Computed values

When the gas-phase reaction HfCl4(AsH3) → HfCl4 + AsH3 is calculated with PBE0-D3(BJ), the Hf-As bond length to the leaving ligand in the reactant is 2.972 Å, the sum of Wiberg-Mayer bond orders to the leaving ligand is 0.33, the reciprocal of the compliance constant of the bond that breaks is 37 N/m, the sum of Bader atomic charges over the leaving ligand in the reactant is 0.09 e and the ΔE$_{elec}$ for dissociation into unrelaxed fragments is 63 kJ mol⁻¹.